layer of atomic bromine adsorbed on the silicon-terminated (10-11) face of hexagonal MoSi2, periodic surface cell of 1.07 square nanometres by rev-vdW-DF2 (remark: not checked against measurements; the surface itself rearranges) -> mean formation energy per adsorbate (1.9 per nm², against Br2(g)) -1.81 eV, mean formation energy per adsorbate (5.6 per nm², against Br2(g)) -1.64 eV, mean formation energy per adsorbate (6.6 per nm², against Br2(g)) -1.61 eV, mean formation energy per adsorbate (7.5 per nm², against Br2(g)) -1.56 eV, mean formation energy per adsorbate (8.4 per nm², against Br2(g)) -1.51 eV
an adlayer of SiH on Mo(110), 1.12 nm² cell by RPBE//rev-vdW-DF2 (remark: the surface itself rearranges) -> mean formation energy per adsorbate (15.2 per nm², against SiH4(g) and H2(g)) -0.51 eV
adlayer of acac on the Ni/Si-terminated NiSi(111) surface, 1.16 nm² cell, acac: acetylacetonate by RPBE//rev-vdW-DF2 (remark: not checked against measurements; a wider cell binds a lone adsorbate more strongly) -> mean formation energy per adsorbate (0.9 per nm², against CH4(g), H2O(g) and H2(g)) 5.45 eV
Cp/Al-terminated Al3Ta(110), periodic surface cell of 1.4 square nanometres by rev-vdW-DF2 (remark: not checked against measurements) -> mean formation energy per adsorbate (0.7 per nm², against CH4(g) and H2(g)) 4.91 eV, mean formation energy per adsorbate (1.4 per nm², against CH4(g) and H2(g)) 4.93 eV, mean formation energy per adsorbate (2.2 per nm², against CH4(g) and H2(g)) 4.99 eV, mean formation energy per adsorbate (2.9 per nm², against CH4(g) and H2(g)) 5.13 eV, mean formation energy per adsorbate (3.6 per nm², against CH4(g) and H2(g)) 5.27 eV, mean formation energy per adsorbate (4.3 per nm², against CH4(g) and H2(g)) 5.46 eV
CHC-covered Si-terminated TiSi(210) surface (cell axes b < c < a), periodic surface cell of 0.97 square nanometres by optB88-vdW//rev-vdW-DF2 (remark: not checked against measurements; the surface itself rearranges; at best metastable in rev-vdW-DF2) -> mean formation energy per adsorbate (10.3 per nm², against CH4(g) and H2(g)) 3.57 eV
atomic Cl adlayer on Al/Ir-terminated IrAl(110), periodic surface cell of 1.02 square nanometres by RPBE//rev-vdW-DF2 (remark: not checked against measurements) -> mean formation energy per adsorbate (8.8 per nm², against Cl2(g)) -1.29 eV, mean formation energy per adsorbate (11.7 per nm², against Cl2(g)) -0.84 eV
an adlayer of SiH3 on Si/Ti-terminated C54-TiSi2(131) (axes a < b < c), 1.11 nm² cell by RPBE//rev-vdW-DF2 (remark: not checked against measurements) -> mean formation energy per adsorbate (0.9 per nm², against SiH4(g) and H2(g)) -0.91 eV, mean formation energy per adsorbate (1.8 per nm², against SiH4(g) and H2(g)) -0.83 eV, mean formation energy per adsorbate (2.7 per nm², against SiH4(g) and H2(g)) -0.76 eV, mean formation energy per adsorbate (3.6 per nm², against SiH4(g) and H2(g)) -0.56 eV, mean formation energy per adsorbate (4.5 per nm², against SiH4(g) and H2(g)) -0.44 eV, mean formation energy per adsorbate (5.4 per nm², against SiH4(g) and H2(g)) -0.36 eV
an adlayer of CHC on Al/Sc-terminated Al3Sc(111), 1.16 nm² cell by optB88-vdW//rev-vdW-DF2 (remark: not checked against measurements; the surface itself rearranges; lies above a mixture of thinner and denser layers in rev-vdW-DF2) -> mean formation energy per adsorbate (5.2 per nm², against CH4(g) and H2(g)) 3.01 eV, mean formation energy per adsorbate (8.6 per nm², against CH4(g) and H2(g)) 3.37 eV
SiH3/Ti5Si3(0001), Si/Ti-terminated surface, periodic surface cell of 1.44 square nanometres by optB88-vdW//rev-vdW-DF2 (remark: not checked against measurements; the surface itself rearranges; its magnetic state may differ from rev-vdW-DF2's) -> mean formation energy per adsorbate (6.9 per nm², against SiH4(g) and H2(g)) -0.71 eV, mean formation energy per adsorbate (8.3 per nm², against SiH4(g) and H2(g)) -0.44 eV
Cp-covered Co/Si-terminated CoSi(100), periodic surface cell of 1.56 square nanometres by optB88-vdW//rev-vdW-DF2 (remark: not checked against measurements) -> mean formation energy per adsorbate (5.1 per nm², against CH4(g) and H2(g)) 5.80 eV
C5H5 adsorbate layer on the ruthenium (10-11) surface, periodic surface cell of 1.59 square nanometres by rev-vdW-DF2 (remark: not checked against measurements; at best metastable in rev-vdW-DF2; a forced packing, past saturation) -> mean formation energy per adsorbate (5.0 per nm², against CH4(g) and H2(g)) 5.30 eV
an adlayer of Cp on Si-terminated ZrSi2(021) (axes c < a < b), 0.92 nm² cell by RPBE//rev-vdW-DF2 (remark: not checked against measurements) -> mean formation energy per adsorbate (1.1 per nm², against CH4(g) and H2(g)) 6.56 eV, mean formation energy per adsorbate (2.2 per nm², against CH4(g) and H2(g)) 6.76 eV, mean formation energy per adsorbate (3.3 per nm², against CH4(g) and H2(g)) 6.99 eV, mean formation energy per adsorbate (4.4 per nm², against CH4(g) and H2(g)) 7.30 eV